First-principles data

At the r2SCAN level, monoclinic BaMoO6Se in P2_1/c, no. 14 shows a cell volume per atom of 14.9 A^3/atom.
At the r²SCAN+rVV10 level, orthorhombic AlGaBa2Te5 in Cmc2_1, no. 36 shows an avg. Bader vol. (Ba) of 28.2 Å³, an avg. Bader vol. (Ga) of 17.7 Å³, an avg. Bader vol. (Al) of 9.6 Å³ and an avg. Bader vol. (Te) of 44.3 Å³.
At the r2SCAN level, Ba3SrCa in Cmcm shows an avg. Bader vol. (Ba) of 52.9 Å³, an avg. Bader vol. (Sr) of 64.9 Å³ and an avg. Bader vol. (Ca) of 70.2 Å³.
At the r2SCAN level, UCu4Ag in F-43m shows a formation enthalpy of -0.01 eV/atom.
At the r2SCAN level, Ta4SnGeC2 in P-6m2 shows a R(450 nm) of 47 %, a R(550 nm) of 49 %, a R(633 nm) of 53 % and a R(650 nm) of 55 %.
According to HSE06, monoclinic Ga2ScBr5 in C2/c, no. 15 has a computed band-gap energy of 2.91 eV.
According to r²SCAN+rVV10 shifted to the HSE06 gap, monoclinic Pu2LaRb3Se6 in C2/m, no. 12 has a refractive index at 589 nm nearly normal to the ab plane of 2.14, an index of refraction at 589 nm along a principal axis tilted 5° from a of 2.36 and a refractive index for 589 nm light polarised parallel to the b-axis of 2.39.
At the r²SCAN+rVV10 level, monoclinic Zr2PuK3Te6 in C2/m, no. 12 shows a nearest-neighbour bond length d(Zr–Te) of 2.96 Å, a nearest-neighbour bond length d(Pu–Te) of 3.12 Å and a nearest-neighbour bond length d(K–Te) of 3.37 Å.